Simulation summary

formula  case  theory  pre-recoil average Bader net charge of the fluorine atoms bonded to it [e]  pre-recoil average Bader net charge of the magnesium atoms bonded to it [e]  pre-recoil average Bader net charge of the oxygen atoms bonded to it [e]
fluorinated MgO(111), with 13.1 bridging F per nm²  recoil ejection of MgF from the surface, kick along the outward normal to the group MgF as a whole with ligands that it shared with its neighbours, which has 3 Mg-O, 2 Mg-F and 2 F-Mg bonds to the surface and whose Mg lies 0.96 Å below the highest atom, 0.91 nm² cell at 0 K  r2SCAN  -0.86  1.68  -1.66